Calculations on Nb2CSi (11-20) (P63/mmc) (8.0 Å film) with DFT-HSE06 (remark: doubtful: it includes the strain energy of another functional's geometry) yield a γ_surf of 2.66 J/m^2.

Calculations on Ru2WNbTa2 (1 0 0) (Cmmm) (8.9 Å film) with r2SCAN+rVV10 (remark: doubtful: it includes the strain energy of another functional's geometry) yield a γ_surf of 2.99 J/m^2.

With HISS, we obtain for NiPd5 (1 0 1) (P4/mmm) (7.9 Å film) (remark: doubtful: it includes the strain energy of another functional's geometry) a γ_surf of 1.31 J/m^2.

With r2SCAN+SOC, we obtain for AlIrMo (1 0 0) (Imma) (13.7 Å film) a γ_surf of 1.88 J/m^2.

With SevenNet-0 (machine-learned potential), we obtain for the (11-20) surface of MoNiCu (P-6m2) (10.2 Å film) a γ_surf of 1.83 J/m^2.

Calculations on PdPtZr6 (1 0 0) (I4/mmm) (4.7 Å film) with HSE12s (remark: doubtful: it includes the strain energy of another functional's geometry) yield a γ_surf of 1.57 J/m^2.

With DFT-HSE06, we obtain for CuPt2Co (1 1 0) (P4/mmm) (5.7 Å film) (remark: doubtful: it includes the strain energy of another functional's geometry) a γ_surf of 1.85 J/m^2.

With DFT-PBEsol, we obtain for SnBe2GeP4 (1 0 0) (I-4) (7.9 Å film) (remark: doubtful: the cells may differ in a second way, such as a distortion that only some of them made, so their differences needn't come from the stated change) a γ_surf of 1.12 J/m^2.